Task: estimate the r2SCAN+rVV10 result for Sn4Se3S2 (C2/m, #12).
Answer: calculated E_g^SOC 0.00 eV

Q: What does r2SCAN+rVV10 give for InHfTe2 (R3m, #160)?
A: The calculated E_g^SOC is 0.00 eV.

Task: estimate the r²SCAN result for Ag3Au13 (Amm2, #38).
Answer: calculated E_g^SOC 0.00 eV

Q: What does r²SCAN give for HfZr2Ru3 (P-3m1, #164)?
A: The calculated E_g^SOC is 0.00 eV.

Q: What does r²SCAN give for La2C2Bi (C2/c, #15)?
A: The calculated E_g^SOC is 0.00 eV.

Q: What does r²SCAN give for Y2Pt3Ga5 (Cmc2_1, #36)?
A: The calculated E_g^SOC is 0.00 eV.

Q: What does r²SCAN give for Nb4WMo3 (P4/mmm, #123)?
A: The calculated E_g^SOC is 0.00 eV.

Q: What does r²SCAN give for Nb2RhPt (P4/mmm, #123)?
A: The calculated E_g^SOC is 0.00 eV.